{"formula": "VMoCSi", "sg": "P3m1", "xc": "MACE-MPA-0 (machine-learned potential)", "E_f [eV per atom]": -0.21}
{"formula": "SnV2CGe2", "sg": "I-4m2", "xc": "DFT-PBE", "remark": "doubtful: it includes the strain energy of another functional's geometry", "E_f [eV per atom]": 0.28}
{"formula": "Y2Sc2AlN5", "sg": "Cm", "xc": "LAK", "remark": "doubtful: it includes the strain energy of another functional's geometry", "E_f [eV per atom]": -1.67}
{"formula": "SnNiSbF7", "sg": "Cmcm", "xc": "PBE+U", "E_f [eV per atom]": -2.14}
{"formula": "MgCd2ZnS4", "sg": "P3m1", "xc": "PET-OMat-S+D3(BJ) (machine-learned potential)", "E_f [eV per atom]": -0.92}
{"formula": "Ge3Sb4", "sg": "P63/m", "xc": "DFT-PBEsol", "E_f [eV per atom]": 0.27}
{"formula": "Cd6S5Se", "sg": "P3m1", "xc": "PBE+rVV10L", "remark": "doubtful: it includes the strain energy of another functional's geometry", "E_f [eV per atom]": -0.64}
{"formula": "KNaVF6", "sg": "F-43m", "xc": "DFT-PBE", "E_f [eV per atom]": -2.89}
{"formula": "Cd2Sn4S3Se3", "sg": "P2/m", "xc": "DFT-PBE", "remark": "doubtful: it includes the strain energy of another functional's geometry", "E_f [eV per atom]": -0.40}
{"formula": "TiTaNbN3", "sg": "I4mm", "xc": "SevenNet-l3i5 (machine-learned potential)", "E_f [eV per atom]": -1.22}
{"formula": "ZnSnO3", "sg": "C2/m", "xc": "DFT-PBEsol", "remark": "doubtful: it includes the strain energy of another functional's geometry", "E_f [eV per atom]": -1.50}
{"formula": "PdSi", "sg": "I4/mcm", "xc": "LAK", "remark": "doubtful: it includes the strain energy of another functional's geometry", "E_f [eV per atom]": -0.27, "experiment": "PdSi (Pnma): formation enthalpy -57.8 kJ/mol"}